Formula  Space group  Case  Functional  Result
rutile VO2  P42/mnm  (100) surface, 11.5 Å film  DFT-PBE  mean NN distance 1.859 Å; z_max − z_min of the slab's atomic positions 11.14 Å; minimum nearest-neighbour distance 1.753 Å
(110) W surface  -  4.5 Å thick layer  DFT-PBEsol  near-Fermi-level density of states (DOS, window half-width ≈ 0.2 eV) 1.013 states/eV per atom
(11-20) WZrC2 surface  P-6m2  7.7 Å thick layer  DFT-PBEsol  work function 3.9 eV
(11-20) SnGeSeTe surface  R3m  6.3 Å thick layer  DFT (LDA)  ionization potential (IP) 4.8 eV
(11-20) Ge3C surface  P3m1  3.6 Å thick layer  DFT-PBEsol  mean NN distance 2.011 Å; z_max − z_min of the slab's atomic positions 2.966 Å; minimum nearest-neighbour distance 1.865 Å
(001) Ni surface  -  21.1 Å thick layer  DFT-PBE  electron spin polarization in an energy window around EF -80.78 %; maximum site-projected spin moment 0.760 μB
Fe  -  (001) film, about 10 Å thick  DFT-PBE  unit cell dimension a 2.833 Å; mean NN distance 2.452 Å; thickness t measured between outermost atomic centres 8.604 Å
Si2N2O  Cmc21  (010) surface, 8.3 Å film  DFT-HSE06  calculated energy band gap 4.3 eV